Simulation summary

The (100) surface of LiGaS2 (space group Pna21) (16.4 Å film) was studied in PBEsol, where its ⟨dNN⟩ equals 2.287 Å, its film thickness t from the outermost nuclear positions equals 14.73 Å and its minimum atomic pair distance r_min equals 2.196 Å.